DFT results

SbP2N4 (R3m)
functional: r2SCAN+rVV10
energy of formation: -0.31 eV/atom

WTeS (Cmc21)
functional: r2SCAN+rVV10
energy of formation: -0.48 eV/atom

ThZr₅GeN₂Te (Pmmn)
functional: r2SCAN meta-GGA
energy of formation: -1.15 eV/atom

LuZr₃N₄ (Pm3̄m)
functional: DFT-LDA
energy of formation: -2.16 eV/atom

LiCuSnS₃ (Cc)
functional: r2SCAN meta-GGA
energy of formation: -0.73 eV/atom

Mg₂ScTaO₆ (R3)
functional: HSE06 hybrid DFT
energy of formation: -3.12 eV/atom

MgZn₂BeTe₄ (Pmn2₁)
functional: r2SCAN+rVV10
energy of formation: -0.62 eV/atom

Pt2Br3F5 (P2/c)
functional: rev-vdW-DF2
energy of formation: -0.95 eV/atom

HgZn2BeTe4 (P-42m)
functional: r2SCAN meta-GGA
energy of formation: -0.42 eV/atom

MoGaAl (I4₁/amd)
functional: HSE06 hybrid DFT
energy of formation: -0.29 eV/atom

K2Zr4O3N3 (P-3m1)
functional: r2SCAN meta-GGA
energy of formation: -2.24 eV/atom

BaLa₂Si₂₈N₄₀ (P1)
functional: r2SCAN meta-GGA
energy of formation: -1.29 eV/atom